A boron substitutional on hafnium (BHf) in zircon-type HfSiO4 was studied in DFT-HSE06, where its nearest-neighbor B-O distance (charge state +3) equals 1.37 angstrom, its B displacement from the ideal lattice site, charge state +3 equals 1.44 angstrom, its nearest-neighbor B-O distance (charge state +2) equals 1.37 angstrom, its B displacement from the ideal lattice site, charge state +2 equals 1.47 angstrom, its nearest-neighbor B-O distance (charge state +1) equals 1.38 angstrom and its B displacement from the ideal lattice site, charge state +1 equals 1.44 angstrom. A boron substitutional on oxygen (BO) in alpha-quartz GeO2 was studied in DD-RSH-CAM, where its nearest-neighbor B-O distance (charge state +3) equals 1.30 angstrom, its B displacement from the ideal lattice site, charge state +3 equals 2.90 angstrom, its nearest-neighbor B-O distance (charge state +1) equals 1.30 angstrom, its B displacement from the ideal lattice site, charge state +1 equals 2.52 angstrom, its nearest-neighbor B-O distance (charge state -1) equals 1.28 angstrom and its B displacement from the ideal lattice site, charge state -1 equals 0.33 angstrom. A boron substitutional on lithium (BLi) in ferroelectric LiTaO3 was studied in DD-RSH-CAM, where its nearest-neighbor B-O distance (charge state +2) equals 1.40 angstrom, its B displacement from the ideal lattice site, charge state +2 equals 0.61 angstrom, its nearest-neighbor B-O distance (charge state +1) equals 1.39 angstrom, its B displacement from the ideal lattice site, charge state +1 equals 0.60 angstrom, its nearest-neighbor B-O distance (charge state 0) equals 1.46 angstrom and its B displacement from the ideal lattice site, charge state 0 equals 1.99 angstrom. A boron substitutional on zirconium (BZr) in HfZrO4 in P21 (chemically ordered alloy) was studied in DFT-HSE06, where its nearest-neighbor B-O distance (charge state +3) equals 1.45 angstrom, its B displacement from the ideal lattice site, charge state +3 equals 0.90 angstrom, its nearest-neighbor B-O distance (charge state +2) equals 1.43 angstrom, its B displacement from the ideal lattice site, charge state +2 equals 1.11 angstrom, its nearest-neighbor B-O distance (charge state -1) equals 1.37 angstrom and its B displacement from the ideal lattice site, charge state -1 equals 1.26 angstrom.